We ran PET-MAD-S 1.6 (machine-learned potential) on BeZnGe2As4 (C2) and found that its incompressibility is 68 GPa.
We ran MS2 on rhombohedral Sr₃TaNbO₈ (R3m) and found that its calculated electronic band gap is 4.58 eV.
When orthorhombic RhPt₃In (Cmcm) is calculated with HSE06 (remark: doubtful: it includes the strain energy of another functional's geometry), the ΔH_f is -0.36 eV atom⁻¹.
When the (11-20) surface of MgPb3S4 (R-3m) (10.1 Å film) is calculated with LDA (remark: doubtful: it includes the strain energy of another functional's geometry), the γ_surf is 0.64 J/m2.
When the cubic CaAlF₆(001) surface (Fm-3m) (4.0-Å-thick slab) is calculated with WC, the DOS near E_F (about ±0.2 eV) is 1.602 states/eV per atom.
We ran r²SCAN+SOC on rhombohedral CaLa₂P (R-3m) and found that its ΔH_f is -0.84 eV atom⁻¹.
We ran PET-OMat-S (machine-learned potential) on IrRh6Co7 (P3m1) and found that its ΔH_f is 0.05 eV atom⁻¹.
We ran r2SCAN on the rhombohedral NbNi₃(0001) surface (R-3m) (6.4-Å-thick slab) and found that its WF is 4.87 eV.
When the neutral point defect V(Ca) (next to 3 Au and 4 Pt) in orthorhombic Ca₂PtAu (Amm2) (24 atoms/cell) is calculated with GAM, the DOS near E_F (about ±0.4 eV) is 0.352 states/eV per atom.
When the trigonal ordered Mg₀.₂₅Zn₀.₇₅S₀.₇₅Se₀.₂₅(11-20) surface (P3m1) (3.9-Å-thick slab) is calculated with MS1 (remark: doubtful: it includes the strain energy of another functional's geometry), the γ_surf is 0.35 J/m2.
We ran OFR2 on the point defect Pb(Ga) in tetragonal Mg₄RhGa (I4/mcm) (1 in every 4 substituted) and found that its DOS near E_F (about ±0.4 eV) is 0.380 states/eV per atom.
When the trigonal Rh₂Co₃Ni(11-20) surface (P3m1) (6.4-Å-thick slab) is calculated with PBEsol, the WF is 4.59 eV.
We ran PBEsol on monoclinic Zr₅Se₃S (Cm) and found that its ΔH_f is -1.27 eV atom⁻¹.
When a free-standing 2D crystal of monoclinic ordered HfS₀.₅Te₁.₅ (C2/m) (3-layer) is calculated with rVV10, the WF is 4.92 eV.
We ran MACE-MPA-0 (machine-learned potential) on orthorhombic Ti₂Zn₅Si (Pbam) and found that its atomic volume is 14.6 Å3/atom.
We ran PET-OMat-S (machine-learned potential) on the (101) surface of WMo8 (I4/mmm) (8.9 Å film) and found that its γ_surf is 3.08 J/m2.
When the trigonal Sr₃SSe₂(11-20) surface (P-3m1) (10.8-Å-thick slab) is calculated with r2SCAN, the calculated electronic band gap is 2.22 eV.
We ran rVV10 on monoclinic ordered HfS₀.₅Se₁.₂₅Te₀.₂₅ (Pm) and found that its calculated highest occupied to lowest unoccupied eigenvalue gap is 0.000 eV.
When the neutral point defect Cᵢ in cubic Sc₂AgGa (Fm-3m) (pure-element reservoirs, 32-atom supercell) is calculated with r2SCAN, the energy of formation is 0.25 eV.
We ran PET-OMAD-S (machine-learned potential) on the neutral point defect Alᵢ in orthorhombic ScPtAl (Pnma) (pure-element reservoirs, 24-atom supercell) and found that its energy of formation is 2.10 eV.
We ran PBEsol on the (001) surface of Ag8Sn (I4/mmm) (8.1 Å film) (remark: doubtful) and found that its DOS near E_F (about ±0.2 eV) is 0.219 states/eV per atom.
When monoclinic CaMgLa₄Se₃S₃ (P2/m) is calculated with PBEsol, the ΔH_f is -1.93 eV atom⁻¹.
We ran HSEsol on the tetragonal VGeSb(100) surface (P4/nmm) (3.6-Å-thick slab) (remark: doubtful: it includes the strain energy of another functional's geometry) and found that its γ_surf is 1.05 J/m2.
When the neutral point defect V(Cs) in tetragonal Cs₂MgH₄ (I4/mmm) (63 atoms/cell) is calculated with HSE06, the calculated largest spacing between adjacent energy levels near the Fermi level is 4.011 eV and the calculated highest occupied to lowest unoccupied eigenvalue gap is 0.000 eV.